DFT results

Calculations on TlNb2PS10 in Pc with r2SCAN+rVV10 and r2SCAN (remark: signs depend on the cell's orientation) yield an e31 coefficient of 0.18 C/m², an e32 coefficient of 0.01 C/m², an e33 coefficient of 0.27 C/m² and an e35 coefficient of -0.03 C/m².
With r²SCAN, we obtain for MgCd2O3 in Cc (remark: signs depend on the cell's orientation) an e31 coefficient of -0.45 C/m², an e32 coefficient of -0.50 C/m², an e33 coefficient of 1.03 C/m² and an e35 coefficient of 0.04 C/m².
With r²SCAN, we obtain for KZn2(BO3)Cl2 in R32 (remark: signs depend on the cell's orientation) an e11 coefficient of 0.13 C/m² and an e14 coefficient of -0.02 C/m².
With r²SCAN, we obtain for CaInGaF6 in P312 (remark: signs depend on the cell's orientation) an e14 coefficient of 0.00 C/m² and an e22 coefficient of -0.62 C/m².
Calculations on SrAu2GeS4 in I222 with r2SCAN+rVV10 and r2SCAN (remark: signs depend on the cell's orientation) yield an e14 coefficient of 0.33 C/m², an e25 coefficient of 0.15 C/m² and an e36 coefficient of 0.95 C/m².
With r2SCAN+rVV10 and r2SCAN, we obtain for CuPt-ordered InAs0.5P0.5 (remark: signs depend on the cell's orientation) an e15 coefficient of 0.02 C/m², an e22 coefficient of 0.02 C/m², an e31 coefficient of 0.02 C/m² and an e33 coefficient of -0.01 C/m².
Calculations on La5Gd3O12 in P1 with r2SCAN and HSE06 (remark: signs depend on the cell's orientation) yield an e21 coefficient of -0.02 C/m², an e22 coefficient of -0.03 C/m², an e23 coefficient of -0.03 C/m², an e24 coefficient of -0.02 C/m², an e25 coefficient of -0.02 C/m² and an e26 coefficient of -0.02 C/m².
Calculations on AgCuGa2Te2Se2 in C2 with r2SCAN+rVV10 and r2SCAN (remark: signs depend on the cell's orientation) yield an e14 coefficient of 0.00 C/m², an e16 coefficient of 0.06 C/m², an e21 coefficient of -0.07 C/m², an e22 coefficient of 0.00 C/m², an e23 coefficient of 0.05 C/m² and an e25 coefficient of 0.01 C/m².
With r²SCAN, we obtain for ordered Mg0.25Zn0.75O in Pmn2_1 (remark: signs depend on the cell's orientation) an e15 coefficient of 0.48 C/m², an e24 coefficient of 0.48 C/m², an e31 coefficient of 0.63 C/m², an e32 coefficient of 0.63 C/m² and an e33 coefficient of -1.34 C/m².
With r2SCAN+rVV10 and r2SCAN, we obtain for Ag2HgSiTeS3 in Cm (remark: signs depend on the cell's orientation) an e31 coefficient of 0.23 C/m², an e32 coefficient of 0.08 C/m², an e33 coefficient of 0.08 C/m² and an e35 coefficient of 0.02 C/m².
With r2SCAN+rVV10 and r2SCAN, we obtain for ZrTe5 (zirconium pentatelluride) in Cm (remark: signs depend on the cell's orientation) an e11 coefficient of -0.25 C/m², an e12 coefficient of -0.44 C/m², an e13 coefficient of -0.32 C/m², an e15 coefficient of -0.25 C/m², an e24 coefficient of -0.48 C/m² and an e26 coefficient of -2.82 C/m².
With r²SCAN, we obtain for Hf2Ni2AlBi in I-42d (remark: signs depend on the cell's orientation) an e14 coefficient of -0.07 C/m² and an e36 coefficient of -0.01 C/m².